Computed values

## GeW2O7 in C2/c
r2SCAN+U+rVV10 results
formation energy from the elements: -2.02 eV atom⁻¹

## IrN2O7 in P1
r2SCAN+rVV10 results
mean atomic volume: 12.2 Å³ per atom

## BeSc2GaZrN5 in P3m1
r2SCAN results
formation energy from the elements: -1.56 eV atom⁻¹

## SnGe2O5 in P21/c
r2SCAN+rVV10 results
formation energy from the elements: -1.75 eV atom⁻¹

## SrCaAu2As2(110) surface in Pnnm
r2SCAN+rVV10 results
E_surf: 0.91 J/m^2

## LiSiB6 in Cmce
HSE06 results
computed minimum vertical gap between the valence and conduction bands: 2.90 eV

## BeB2N2 in R-3m
r2SCAN results
B0: 301 GPa

## Cd4ZnS5 in R3m
r2SCAN results
mean atomic volume: 24.1 Å³ per atom

## Ag3Ga2P3 in Cmc2_1
r2SCAN+rVV10 results
mean atomic volume: 18.4 Å³ per atom

## Ru2Si in Pnma
r2SCAN results
formation energy from the elements: -0.40 eV atom⁻¹

## K7Ti7SbTe13 in P1
r2SCAN results
mean atomic volume: 30.6 Å³ per atom

## SrRu2O4 in P-1
r2SCAN results
mass density: 6.47 g cm⁻³
decomposition energy (negative if stable): 108 meV per atom
E_coh: 5.29 eV atom⁻¹

## Nb2SiO in P4/mmm
r2SCAN results
B0: 187 GPa

## Gd2MoO5 in P2/m
r2SCAN results
mean atomic volume: 13.7 Å³ per atom

## CaY2O4(100) surface in Fd-3m
r2SCAN results
remark: may be polar
E_surf: 1.60 J/m^2

## MnSi2B2O8 in P-3, double counting: following, bands: pbesol, kelvin: 600
PBEsol+DMFT at 600 K results
magnetic-ion PDOS normalized to the total DOS at the poorer DMFT gap edge (0 when the gap is absent or determined by a wide band): 68 %